Computed values

Ti4ZnInO2 (P-6m2, #187), tin replacing titanium (site 1 of 2), 1 in 16 by r2SCAN meta-GGA → density of states within about 0.4 eV of the Fermi level 0.600 states/eV per atom
Sn3Si4C3 (P1, #1), neutral oxygen interstitial, 30-atom cell by r2SCAN meta-GGA → density of states within about 0.4 eV of the Fermi level 0.148 states/eV per atom
ordered In0.25Ga0.5Al0.25As (C2/m, #12), neutral arsenic-on-gallium antisite defect, 32-atom cell by BEEF-vdW → density of states within about 0.4 eV of the Fermi level 0.364 states/eV per atom
Al5N4As (Cm), C substituting for N (site 1 of 2), 1 in 12 by DFT (PBEsol) → density of states within about 0.4 eV of the Fermi level 0.058 states/eV per atom
LaIrAuAl5 (Imm2, #44), neutral gold monovacancy, 32-atom cell by DFT (PBEsol) → density of states within about 0.4 eV of the Fermi level 0.377 states/eV per atom
Pb3Si3C4Ge2 (Cm, #8) by r2SCAN meta-GGA → density of states within about 0.4 eV of the Fermi level 0.225 states/eV per atom
Pd4CuGaAs (P4/mmm, #123) by EV93 → density of states within about 0.4 eV of the Fermi level 0.417 states/eV per atom
Y3Co3In (Cmcm, #63), neutral yttrium-on-cobalt antisite defect (next to 1 Co), 42-atom cell by DFT (PBEsol) → density of states within about 0.4 eV of the Fermi level 0.946 states/eV per atom, spin polarisation near the Fermi level -7.02 %, net spin moment of the cell 4 μB, largest spin moment on one atom 0.617 μB